Q: What does DFT-PBEsol give for SrPdIn (10-10) (space group P-62m) (13.0 Å film)?
A: The computed band gap is 0.00 eV.